wurtzite AlN (P6₃mc, No. 186), magnesium–vacancy defect pair (Mg_Al–V_Al), charge 0, spin 1, about Cs symmetry, nucleus: N with 3 Al at 1.89 to 1.90 Å, with the most spin / HSE06 (remark: the ground state is unsure; may be spin-contaminated) / ¹⁴N A-tensor eigenvalue of smallest magnitude: -5.87 MHz / ¹⁴N HFC principal value Aii (second largest in magnitude): -6.11 MHz / largest-magnitude principal value of the ¹⁴N hyperfine tensor: 50.9 MHz / core spin-polarisation contribution to the ¹⁴N Fermi contact term: -18.8 MHz